Calculated properties

We ran r2SCAN+U on Ce6PaO12 in R-3, no. 148 and found that its formation energy from the elements is -3.92 eV/atom.
We ran DFT (r2SCAN) on Rb2HgF5 in C2/c, no. 15 and found that its formation energy from the elements is -2.18 eV/atom.
When SrCu2Ga2 in P4/nmm is calculated with DFT (r2SCAN), the formation energy from the elements is -0.31 eV/atom.
When NiPdZn5 in P4/mmm is calculated with DFT (r2SCAN), the formation energy from the elements is -0.21 eV/atom.
When BaPd2Al2 in I4/mmm, no. 139 is calculated with DFT (r2SCAN), the formation energy from the elements is -0.69 eV/atom.
When NaHoP4O12 in P2_1/c, no. 14 is calculated with DFT (r2SCAN), the formation energy from the elements is -2.66 eV/atom.
When Y2RhAl3 in R-3m is calculated with DFT (r2SCAN), the formation energy from the elements is -0.76 eV/atom.
When Tl2Ag2ZrS4 in C2/m, no. 12 is calculated with DFT (r2SCAN), the formation energy from the elements is -0.79 eV/atom.
When Ag3Cu2Se4 in P-1, no. 2 is calculated with DFT (r2SCAN), the formation energy from the elements is -0.08 eV/atom.
When Li4RaBi2 in R-3m, no. 166 is calculated with r2SCAN+rVV10, the formation energy from the elements is -0.77 eV/atom.
When DyNiAl2 in Cmcm is calculated with DFT (r2SCAN), the formation energy from the elements is -0.69 eV/atom.
We ran r2SCAN+rVV10 on Cs2Tl3InBr6 in C2/m, no. 12 and found that its formation energy from the elements is -1.23 eV/atom.